Simulation summary

| Crystal | Space group | Functional | Result |
|---|---|---|---|
| BaMg2PbSb | Pmm2 | DFT (PBEsol) | average distance d_avg from Sb to the 4 nearest atoms 2.918 Å |
| Ga2In2P2SbAs | Pm, monoclinic | r2SCAN meta-GGA | average distance d_avg from Sb to the 4 nearest atoms 2.696 Å; average distance d_avg from As to the 4 nearest atoms 2.589 Å |
| Ga2In4P3Sb2As | Cm, monoclinic | DFT (PBEsol) | average distance d_avg from Sb to the 4 nearest atoms 2.753 Å; average distance d_avg from As to the 4 nearest atoms 2.572 Å |
| Al5GaSb6 | Pm, monoclinic | DFT (PBEsol) | average distance d_avg from Sb to the 4 nearest atoms 2.667 Å |